Calculated properties

- chlorine(V) fluoride (ClF5) (I4): diffusion Monte Carlo on cohesion (with LDA's fixed nodes) diffusion Monte Carlo cohesive energy 1.30 eV/atom
- Au2HfO5 (Pmn21): r²SCAN magnetic moment 0.00 μ_B/atom
- AgNbSiS4 (P4122): r²SCAN+rVV10 ΔH_f -0.61 eV/atom
- MgCoAl (Imma): PBEsol (remark: the magnetic order is undecided) largest site-resolved magnetic moment 0.76 μB, saturation magnetization 0.00 T, spin polarization ratio at the Fermi energy (absolute value) 0.00 %, energy gain of the FM state over the most stable alternative spin configuration -2 meV per magnetic atom
- FeIr (P-6m2): r²SCAN V/N 13.2 Å³ per atom
- La2MgS4 (I-42d): r²SCAN+rVV10 ΔH_f -2.20 eV/atom
- ordered Sr0.5Ca1.5NiIrO6 (Pnn2): HSE06 calculated E_g 1.77 eV
- NaFe4In2SbO12 (R3): r²SCAN+U G-modulus 78 GPa, Young's modulus 205 GPa